scheelite-type MoSrO$_4$, ion: H, by: interstitial, directions: 1
functional: a learned potential (on structures that it relaxed and DFT didn't)
MLFF-predicted migration energy E$_m$ of H_i along the easiest route: 0.374 eV

Pd6B in C2/c, ion: H, by: interstitial, directions: 1
functional: a learned potential (on structures that it relaxed and DFT didn't)
MLFF-predicted migration energy E$_m$ of H_i along the easiest route: 0.15 eV

trigonal MgBaO$_2$ in P3$_1$21, ion: H, by: interstitial, directions: 1
functional: a learned potential (on structures that it relaxed and DFT didn't)
MLFF-predicted migration energy E$_m$ of H_i along the easiest route: 0.58 eV

rhombohedral VSc$_3$O$_6$ in R$\bar{3}$, ion: H, by: interstitial, directions: 1
functional: a learned potential (on structures that it relaxed and DFT didn't)
MLFF-predicted migration energy E$_m$ of H_i along the easiest route: 0.756 eV